compound	case	method	remark	in-plane surface stress τ in the direction of the 3.19 Å cell vector (positive in tension) [N/m]	surface stress τ transverse to the 3.19 Å unit-cell edge (τ > 0 tensile) [N/m]	absolute value of the shear surface stress τxy with x parallel to the 3.19 Å lattice vector [N/m]
a free-standing (100) film of 5 cation layers cut from body-centred tetragonal (P42/mnm) GaN	indexed on a 5.5 × 5.5 × 3.2 Å cell, bare	r²SCAN+rVV10	not checked against measurements	-1.31	-1.33	0.00